First-principles data

Formula, Symmetry, System, Method, Remark, Result
reaction Mo((CH3)3CN)2Cl2(g) + 1/2 Si2H6(g) → Mo(s) + 2 CH3C(CH2)CH3(g) + SiCl2(g) + 5/2 H2(g) + N2(g), -, -, ωB97M(2) with measured sublimation enthalpies, the same calculation in ωB97M-V missed its lab check, reaction enthalpy at 298 K 1.64 eV
clean Ge(100)-p(2×2) with buckled dimers, -, "F atom (bonded to Ge of the surface; F-surface Ge 1.77 Å) of reacted SF4 (split into F2S (on Ge) and 2 × F (on Ge)), coverage 0.78 per nm²", HSE06 ΔSCF on r²SCAN+rVV10 geometries, not checked against measurements; other products may be lower, "core-level F 1s binding-energy shift (relative to F bonded to S in gaseous SF4, a mean over 4 such atoms) -5.54 eV"
gaseous SnMe3(NHtBu), -, name: (tert-butylamido)trimethyltin, G0W0@ωB97X-D3(BJ)//ωB97X-D3(BJ), -, "binding energy of occupied level 1 (counted from the highest, with levels of like energy grouped) 8.2 eV"
α-cristobalite SiO2(101) with 4.9 single silanols per nm², -, "reaction O-H* + GeCl4 + MeNH2 → O-GeCl3* + MeNH2·HCl (first ligand exchange), 1.63 nm² cell", transition-state theory on HSE06-D3(BJ)//r²SCAN+rVV10, r2SCAN+rVV10 missed its lab check on barriers; the products lie above the transition state, "log10 of the rate constant of crossing the barrier in s⁻¹ (from the adsorbed state, 100 °C) 6.3; log10 of the rate constant of crossing the barrier in s⁻¹ (from the adsorbed state, 200 °C) 7.4; log10 of the rate constant of crossing the barrier in s⁻¹ (from the adsorbed state, 300 °C) 8.1; log10 of the rate constant of crossing the barrier in s⁻¹ (from the adsorbed state, 400 °C) 8.6"
amorphous indium gallium oxide with an atomic In:Ga ratio of 1:5, -, O atom (of those within 4 Å) whose 1s level changes most at an O vacancy (charge +2), r²SCAN with a full core hole, such values missed their lab check; a learned potential made the glass; some sites aren't minima in HSE06; most sites include a lasting rearrangement of the glass, "onset of the O K-edge absorption (where the cross-section reaches 0.25 Mb, with 1 eV broadening, calibrated to ZnO's measured peak, mean over 38 sites) 532.44 eV; onset of the O K-edge absorption (where the cross-section reaches 0.25 Mb, with 1 eV broadening, calibrated to ZnO's measured peak, lowest of 38 sites) 529.95 eV; onset of the O K-edge absorption (where the cross-section reaches 0.25 Mb, with 1 eV broadening, calibrated to ZnO's measured peak, highest of 38 sites) 533.41 eV; scatter (1σ) of the onset of the O K-edge absorption (over 38 sites) 0.61 eV; onset of the O K-edge absorption (where the cross-section reaches 0.25 Mb, with 1 eV broadening, calibrated to ZnO's measured peak, mean over the 4 sites where it's bonded to 2 Ga) 531.58 eV; onset of the O K-edge absorption (where the cross-section reaches 0.25 Mb, with 1 eV broadening, calibrated to ZnO's measured peak, mean over the 20 sites where it's bonded to 3 Ga) 532.73 eV"
dissociation of adsorbed CH3OH to adsorbed CH3 and OH on the Rh(211) surface with CO preadsorbed at a coverage of 9.4 nm⁻², -, 1.07 nm² cell, harmonic transition-state theory on optB88-vdW//rev-vdW-DF2, the same calculation in rev-vdW-DF2 missed its lab check on clean surfaces' barriers, "log10 of the forward rate constant in s⁻¹ (200 °C) -8.0; log10 of the forward rate constant in s⁻¹ (300 °C) -4.4; log10 of the forward rate constant in s⁻¹ (400 °C) -1.8; log10 of the reaction probability per collision from the gas (300 °C, if the layer doesn't block it) -15.4"
amorphous gallium zinc oxide with an atomic Ga:Zn ratio of 5:1, -, "Ga atom (bonded to 4 O; 3.61 Å from the defect) at interstitial H (charge -1; as a hydroxyl; nearest metals Zn at 2.5 Å, Ga at 2.5 Å, Ga at 2.5 Å, Ga at 2.6 Å and Ga at 2.8 Å)", r2SCAN meta-GGA, such values missed their lab check; a learned potential made the glass; metals trap two of the electrons; includes a lasting rearrangement of the glass, quadrupole coupling C_Q of ⁷¹Ga -9.7 MHz; field-gradient asymmetry η 0.82
amorphous indium zinc oxide with an atomic In:Zn ratio of 5:1, -, "O atom (bonded to 3 In and 1 Zn; 3.68 Å from the defect) at interstitial H (charge -1; as a hydroxyl; nearest metals Zn at 2.4 Å, Zn at 2.4 Å, Zn at 2.5 Å, In at 2.5 Å and In at 3.1 Å)", r2SCAN meta-GGA, "not checked against measurements; a learned potential made the glass; metals trap two of the electrons, and in HSE06 such forms are almost never as stable as charge +1; includes a lasting rearrangement of the glass; without the cell's charged background, about 0.2 eV higher per unit of positive charge; with the core hole its sign may differ", initial-state O 1s binding-energy shift (relative to its element's mean in the defect-free film) 0.58 eV; initial-state O 1s binding-energy shift (relative to the same atom without the defect) -0.08 eV
amorphous Ga-Zn oxide (Ga:Zn = 1:5), -, "Ga atom (bonded to 4 O; 3.38 Å from the defect) at an O vacancy holding two H (charge 0; as two H on metals; the missing O was bonded to 2 Ga and 1 Zn; nearest metals Ga at 1.8 Å, Zn at 2.0 Å, Ga at 2.8 Å, Zn at 3.2 Å and Zn at 3.3 Å)", r2SCAN meta-GGA, not checked against measurements; a learned potential made the glass; includes a lasting rearrangement of the glass; with the core hole its sign may differ, initial-state Ga 1s binding-energy shift (relative to its element's mean in the defect-free film) 0.35 eV; initial-state Ga 1s binding-energy shift (relative to the same atom without the defect) 0.21 eV
amorphous 5:1:6 indium-gallium-zinc oxide, -, "O atom (bonded to 1 In and 2 Zn; 3.83 Å from the defect) at an O vacancy (charge 0; the missing O was bonded to 1 In and 3 Zn; nearest metals In at 1.8 Å, Zn at 1.9 Å, Zn at 2.1 Å, Zn at 2.7 Å and Zn at 3.7 Å)", LAK on r²SCAN geometries, such values missed their lab check; a learned potential made the glass, quadrupole coupling C_Q of ¹⁷O 3.76 MHz
the reaction Si3H8* → SiH3SiH2SiH2* + H* on Ru/Si-terminated CsCl-type RuSi(110) precovered with 14.4 Si per nm², -, 0.97 nm² cell, RPBE//rev-vdW-DF2, "the reactant is unbound in this method, so this means little", activation barrier from the adsorbed reactant 0.79 eV
InF3(01-12) surface, -, "reaction In(OH)3* → In vacancy + In(OH)3(g) at a top In atom (originally bonded to 6 F), 1.17 nm² cell", RPBE//r²SCAN+rVV10, not checked against measurements, desorption energy of the etch product 3.51 eV
beta-Ga2O3, -, "complex formed by a magnesium-for-gallium substitution and a magnesium-for-gallium substitution (Mg_Ga–Mg_Ga), charge +1, spin 3/2, on the Ga site with 6 O at a mean 2.00 Å and the Ga site with 6 O at a mean 2.00 Å, about C1 symmetry, nucleus: Mg with 6 O at 1.97 to 2.15 Å, part of the defect, 2.15 Å from the atom with the most spin", r²SCAN on HSE06 geometries, -, quadrupole coupling eQVzz/h of ²⁵Mg -9.09 MHz; net spin on the atom (in its Voronoi cell) -0.009 electrons
V_O with 2 Y on 2 neighbouring Hf sites near the m-HfO2(001)/a-SiO2 interface, -, 0.2 Å into the monoclinic HfO2 from interface 1, HSE06 hybrid DFT, one site in one model; the defect moves or rebonds away from this site, "net spin moment (charge state +1) 1 μB; largest Hirshfeld spin of one atom, on O (charge state +1) 0.74 μB"
bare RuO2(110) surface, -, "ordered monolayer of the phosphonic acid C4H11O3P (R-PO(OH)2 → RPO3H* + H*, R = butyl, H* on a surface anion), 2.55 molecules per nm², 1 per cell", rev-vdW-DF2, not checked against measurements; r2SCAN+rVV10's magnetism here may be an artefact, work function of the uncoated surface 5.68 eV
wurtzite GaN, P63mc, "Mg on Ga's site next to S on N's site, charge 0", r2SCAN meta-GGA, "such values missed their lab check, which had only other elements", initial-state Ga 2p binding-energy shift from the perfect crystal (mean over 3 atoms 2.9 Å from the defect's centre) 0.45 eV; initial-state Ga 2p binding-energy shift from the perfect crystal (mean over 4 atoms 3.3 Å from the defect's centre) -0.16 eV; initial-state Ga 2p binding-energy shift from the perfect crystal (mean over 3 atoms 3.8 Å from the defect's centre) -0.14 eV; initial-state Ga 2p binding-energy shift from the perfect crystal (one atom 4.5 Å from the defect's centre) 0.20 eV
2L ZnI2 (CdI2-type) in antiparallel AbC AcB stacking, -, "sites lettered from the bottom, anions in capitals", DFT-LDA, not checked against measurements, calculated band gap 1.70 eV
bare RuAl(110), -, "ordered monolayer of the thiol C7H8S (R-SH → RS* + ½ H2, R = benzyl), 3.19 molecules per nm², 2 per cell", rev-vdW-DF2, "this kind of calculation missed its lab check; r2SCAN+rVV10's magnetism here may be an artefact; a ring has leant over, and binds through its carbons", "monolayer thickness (from the uncoated surface's top atom to the molecules', not counting H) 5.0 Å"
V_O–H complex near the a-Al2O3/a-SiO2 interface, -, 0.5 Å into the amorphous Al2O3 from interface 2, HSE06 hybrid DFT, one site in one model; the passivant doesn't stay bonded at the defect; this method missed its lab check, isotropic Al-27 hyperfine coupling of the atom with the most spin (charge state +2) 988.7 MHz
dissociation of adsorbed Ir(CH2CHCH2)3 to adsorbed Ir(CH2CHCH2)2 and CH2CHCH2 on the Ir(111) surface with CH3C preadsorbed at a coverage of 3.7 nm⁻², -, 1.61 nm² cell, rev-vdW-DF2, this method missed its lab check on clean surfaces' barriers; it binds differently on the clean surface; the clean surface's cell may differ in width; the clean surface's value is doubtful, "energy of the transition state less that on the clean surface, both relative to the gas 1.56 eV"
ordered Hf0.5Zr0.5O2, Pc, "complex formed by a fluorine-for-oxygen substitution and a scandium-for-hafnium substitution (F_O–Sc_Hf), polar orthorhombic phase, Hf and Zr in alternate (001) planes, charge +1, spin 1/2, on the O site with 2 Hf and 1 Zr at a mean 2.11 Å, about C1 symmetry, nucleus: O with 2 Zr at 2.16 to 2.27 Å and 1 Sc at 2.25 Å, with the most spin", r²SCAN on HSE06 geometries, "a lower, rearranged state exists", quadrupole coupling eQVzz/h of ¹⁷O -11.8 MHz; net spin on the atom (in its Voronoi cell) 0.709 electrons
"rearranged form of bare monoclinic HfO2(001), then modified (added HCl: 5.7 per nm²)", -, "recoil ejection of HfCl2 from the surface, kick along the outward normal to the group HfCl2 as a whole with ligands that it shared with its neighbours, which has 5 Hf-O and 1 Cl-Hf bonds to the surface and whose Hf lies 2.20 Å below the highest atom, 1.06 nm² cell at 0 K", r²SCAN+rVV10 on r²SCAN geometries, not checked against measurements, frozen-atom removal energy (to take neutral HfCl2 far away with every atom frozen) 17.94 eV
V_As–2H complex near the Al2O3/Ga-terminated GaAs(001) interface, -, "1.7 Å into the GaAs from interface 1, the upper cation-terminated (001) face of GaAs against Al2O3", HSE06 hybrid DFT, one site in one model; this method missed its lab check, isotropic Ga-69 hyperfine coupling of the atom with the most spin (charge state 0) 573.0 MHz
"C in bcc Ta at the Σ = 3 symmetric tilt boundary, GB plane (112), rotation axis [1-10]", -, one solute atom per 0.80 nm², RPBE, only its sign in r2SCAN was checked against measurements, Rice-Wang change in the work of separation per solute atom (negative if embrittling) (solute at its most stable site on either fracture surface) 0.28 eV